Relaxed structures from a DFT study of Al(N(CH3)2)Cl adsorbed on Al-terminated D023-ZrAl3(110)

They can include metastable forms and reference structures, such as a clean host or a free molecule. Learned potentials proposed many of the starting structures, and made any amorphous part.

A slab (Al67C2ClH6NZr18), relaxed in rev-vdW-DF2 with the first 48 atoms held:
95
Lattice="12.1265 0 0 -0.2084 12.1247 0 0 0 25" pbc="T T F"
Al 6.063 0 6
Al 0.993 1.01 6
Al 8.05 2.021 6
Al 2.979 3.031 6
Al 10.036 4.042 6
Al 4.966 5.052 6
Al -0.104 6.062 6
Al 6.952 7.073 6
Al 1.882 8.083 6
Al 8.938 9.094 6
Al 3.869 10.104 6
Al 10.925 11.114 6
Al 3.529 0.505 7.417
Zr 10.662 1.439 7.417
Zr 5.437 2.602 7.417
Al 0.444 3.537 7.417
Al 7.502 4.546 7.417
Zr 2.508 5.481 7.417
Zr 9.41 6.644 7.417
Al 4.416 7.579 7.417
Al 11.474 8.588 7.417
Zr 6.481 9.523 7.417
Zr 1.256 10.685 7.417
Al 8.389 11.62 7.417
Al 6.063 0 8.834
Al 0.993 1.01 8.834
Al 8.05 2.021 8.834
Al 2.979 3.031 8.834
Al 10.036 4.042 8.834
Al 4.966 5.052 8.834
Al -0.104 6.062 8.834
Al 6.952 7.073 8.834
Al 1.882 8.083 8.834
Al 8.938 9.094 8.834
Al 3.869 10.104 8.834
Al 10.925 11.114 8.834
Zr 3.451 0.581 10.25
Al 10.584 1.516 10.25
Al 5.515 2.525 10.25
Zr 0.522 3.46 10.25
Zr 7.423 4.623 10.25
Al 2.43 5.558 10.25
Al 9.488 6.567 10.25
Zr 4.495 7.502 10.25
Zr 11.396 8.665 10.25
Al 6.403 9.599 10.25
Al 1.334 10.608 10.25
Zr 8.467 11.543 10.25
Al 6.066 0.002 11.576
Al 8.05 2.01 11.636
Al 10.029 4.042 11.568
Al -0.103 6.065 11.585
Al 1.88 8.081 11.585
Al 3.869 10.1 11.586
Al 1.002 1.022 11.714
Al 2.967 3.023 11.71
Al 4.992 5.071 11.741
Al 6.941 7.061 11.719
Al 8.951 9.11 11.724
Al 10.905 11.103 11.723
Zr 9.422 6.644 13.048
Zr 1.255 10.672 13.049
Zr 10.662 1.459 13.054
Zr 5.444 2.571 13.057
Zr 2.517 5.477 13.066
Zr 6.47 9.525 13.058
Al 7.489 4.568 13.321
Al 3.428 0.562 13.362
Al 0.511 3.481 13.387
Al 4.485 7.518 13.403
Al 11.405 8.657 13.423
Al 8.42 11.608 13.419
Al 10.101 4.069 14.203
Al -0.091 6.075 14.237
Al 1.883 8.08 14.24
Al 3.854 10.094 14.241
Al 5.8 12.075 14.205
Al 8.164 2.078 14.429
Al 0.992 1.019 14.539
Al 2.948 3.046 14.544
Al 8.94 9.115 14.55
Al 10.899 11.117 14.547
Al 4.978 5.052 14.588
Al 6.945 7.03 14.551
Al 5.727 2.378 15.79
N 7.6 2.259 16.359
H 7.831 4.374 16.473
H 7.562 0.153 16.688
C 8.092 3.472 17.049
C 7.93 1.07 17.178
H 9.192 3.438 17.163
H 9.024 0.978 17.295
Cl 4.538 2.176 17.584
H 7.641 3.552 18.053
H 7.464 1.143 18.174

A slab (Al67C2ClH6NZr18), relaxed in rev-vdW-DF2 with the first 48 atoms held:
95
Lattice="12.1265 0 0 -0.2084 12.1247 0 0 0 25" pbc="T T F"
Al 6.063 0 6
Al 0.993 1.01 6
Al 8.05 2.021 6
Al 2.979 3.031 6
Al 10.036 4.042 6
Al 4.966 5.052 6
Al -0.104 6.062 6
Al 6.952 7.073 6
Al 1.882 8.083 6
Al 8.938 9.094 6
Al 3.869 10.104 6
Al 10.925 11.114 6
Al 3.529 0.505 7.417
Zr 10.662 1.439 7.417
Zr 5.437 2.602 7.417
Al 0.444 3.537 7.417
Al 7.502 4.546 7.417
Zr 2.508 5.481 7.417
Zr 9.41 6.644 7.417
Al 4.416 7.579 7.417
Al 11.474 8.588 7.417
Zr 6.481 9.523 7.417
Zr 1.256 10.685 7.417
Al 8.389 11.62 7.417
Al 6.063 0 8.834
Al 0.993 1.01 8.834
Al 8.05 2.021 8.834
Al 2.979 3.031 8.834
Al 10.036 4.042 8.834
Al 4.966 5.052 8.834
Al -0.104 6.062 8.834
Al 6.952 7.073 8.834
Al 1.882 8.083 8.834
Al 8.938 9.094 8.834
Al 3.869 10.104 8.834
Al 10.925 11.114 8.834
Zr 3.451 0.581 10.25
Al 10.584 1.516 10.25
Al 5.515 2.525 10.25
Zr 0.522 3.46 10.25
Zr 7.423 4.623 10.25
Al 2.43 5.558 10.25
Al 9.488 6.567 10.25
Zr 4.495 7.502 10.25
Zr 11.396 8.665 10.25
Al 6.403 9.599 10.25
Al 1.334 10.608 10.25
Zr 8.467 11.543 10.25
Al 8.044 2.024 11.586
Al 10.036 4.047 11.587
Al 12.021 6.06 11.589
Al 1.893 8.081 11.586
Al 3.868 10.117 11.569
Al 5.852 12.121 11.595
Al 1.012 1.03 11.722
Al 2.967 3.015 11.725
Al 4.977 5.058 11.717
Al 6.937 7.053 11.727
Al 8.953 9.106 11.722
Al 10.927 11.114 11.694
Zr 10.654 1.459 13.043
Zr 2.491 5.48 13.046
Zr 1.274 10.673 13.047
Zr 5.445 2.585 13.059
Zr 9.409 6.652 13.074
Zr 6.458 9.531 13.056
Al 4.454 7.5 13.337
Al 3.479 0.549 13.432
Al 0.505 3.475 13.408
Al 7.447 4.582 13.376
Al 8.486 11.535 13.354
Al 11.404 8.661 13.459
Al 6.092 0.012 14.246
Al 8.056 2.013 14.239
Al 10.035 4.053 14.242
Al 12.018 6.062 14.244
Al 1.87 8.069 14.238
Al 3.828 10.073 14.222
Al 1.006 1.027 14.544
Al 2.967 3.018 14.549
Al 4.976 5.065 14.536
Al 6.943 7.008 14.513
Al 10.96 11.143 14.482
Al 8.971 9.093 14.7
Al 6.455 9.524 15.809
H 8.499 11.592 16.466
N 8.267 9.476 16.57
H 8.215 7.42 17.124
C 8.674 10.765 17.172
H 9.749 10.754 17.429
C 8.514 8.392 17.547
Cl 5.078 9.584 17.473
H 9.588 8.339 17.797
H 8.098 10.958 18.094
H 7.938 8.564 18.472

A slab (Al67C2ClH6NZr18), relaxed in rev-vdW-DF2 with the first 48 atoms held:
95
Lattice="12.1265 0 0 -0.2084 12.1247 0 0 0 25" pbc="T T F"
Al 6.063 0 6
Al 0.993 1.01 6
Al 8.05 2.021 6
Al 2.979 3.031 6
Al 10.036 4.042 6
Al 4.966 5.052 6
Al -0.104 6.062 6
Al 6.952 7.073 6
Al 1.882 8.083 6
Al 8.938 9.094 6
Al 3.869 10.104 6
Al 10.925 11.114 6
Al 3.529 0.505 7.417
Zr 10.662 1.439 7.417
Zr 5.437 2.602 7.417
Al 0.444 3.537 7.417
Al 7.502 4.546 7.417
Zr 2.508 5.481 7.417
Zr 9.41 6.644 7.417
Al 4.416 7.579 7.417
Al 11.474 8.588 7.417
Zr 6.481 9.523 7.417
Zr 1.256 10.685 7.417
Al 8.389 11.62 7.417
Al 6.063 0 8.834
Al 0.993 1.01 8.834
Al 8.05 2.021 8.834
Al 2.979 3.031 8.834
Al 10.036 4.042 8.834
Al 4.966 5.052 8.834
Al -0.104 6.062 8.834
Al 6.952 7.073 8.834
Al 1.882 8.083 8.834
Al 8.938 9.094 8.834
Al 3.869 10.104 8.834
Al 10.925 11.114 8.834
Zr 3.451 0.581 10.25
Al 10.584 1.516 10.25
Al 5.515 2.525 10.25
Zr 0.522 3.46 10.25
Zr 7.423 4.623 10.25
Al 2.43 5.558 10.25
Al 9.488 6.567 10.25
Zr 4.495 7.502 10.25
Zr 11.396 8.665 10.25
Al 6.403 9.599 10.25
Al 1.334 10.608 10.25
Zr 8.467 11.543 10.25
Al 6.067 0 11.586
Al 8.052 2.023 11.585
Al 10.033 4.04 11.585
Al -0.105 6.069 11.569
Al 1.893 8.083 11.636
Al 3.866 10.101 11.574
Al 1.002 1.024 11.71
Al 2.968 3.023 11.714
Al 4.976 5.072 11.723
Al 6.936 7.06 11.725
Al 8.95 9.105 11.72
Al 10.906 11.088 11.741
Zr 5.451 2.604 13.049
Zr 9.409 6.632 13.048
Zr 10.667 1.431 13.066
Zr 2.489 5.482 13.054
Zr 6.479 9.533 13.058
Zr 1.288 10.68 13.056
Al 11.453 8.601 13.321
Al 3.469 0.606 13.363
Al 0.501 3.472 13.387
Al 7.431 4.614 13.423
Al 4.429 7.549 13.419
Al 8.452 11.553 13.403
Al 6.073 0.016 14.241
Al 8.053 2.02 14.24
Al 10.024 4.03 14.237
Al 11.997 5.999 14.205
Al 3.918 10.162 14.203
Al 1.827 7.971 14.432
Al 0.978 1.044 14.544
Al 2.97 3.034 14.539
Al 4.963 5.078 14.547
Al 6.931 7.072 14.55
Al 8.982 9.102 14.551
Al 10.926 11.104 14.588
Al 1.491 10.409 15.789
N 1.64 8.539 16.36
H 11.658 8.26 16.481
H 3.747 8.621 16.681
C 0.44 8.027 17.058
H 0.501 6.931 17.188
C 2.839 8.236 17.176
H 2.954 7.145 17.297
Cl 1.686 11.6 17.583
H 0.351 8.491 18.056
H 2.76 8.705 18.17
